First-principles data

According to r2SCAN+rVV10 with independent particles and HSE06's gap, at 589 nm, CaSiN2 (Pna21) (gap: HSE06, wavelength: 589, thickness: 500) has an index of refraction at λ = 589 nm (if hν is below the direct bandgap) of 2.11 and a birefringence at 589 nm (if below the direct band gap) of 0.019.
At the r2SCAN with independent particles and HSE06's gap, at 589 nm level, TlAu(CN)4 (C2/m, No. 12) (gap: HSE06, wavelength: 589, thickness: 500) shows an index of refraction at λ = 589 nm (if hν is below the direct bandgap) of 1.79 and a birefringence at 589 nm (if below the direct band gap) of 0.316.
According to r2SCAN with independent particles and r2SCAN's gap, at 589 nm, HgHfF6 (mercury hafnium fluoride) (R-3, No. 148) (gap: own, wavelength: 589, thickness: 500) has an index of refraction at λ = 589 nm (if hν is below the direct bandgap) of 1.60 and a birefringence at 589 nm (if below the direct band gap) of 0.024.
According to r2SCAN+rVV10 with independent particles and HSE06's gap, at 589 nm, Li2TiBr6 (P-31m) (gap: HSE06, wavelength: 589, thickness: 500) has an index of refraction at λ = 589 nm (if hν is below the direct bandgap) of 2.40 and a birefringence at 589 nm (if below the direct band gap) of 0.014.